Calculated properties

* Be2CaGe2 [P4/nmm, No. 129]: r2SCAN reflectance trough wavelength 630 nm, reflectance at the dip 39 %
* Cu5PdS4 [Pmmn]: r2SCAN density of electronic states at εF 0.48 per eV per atom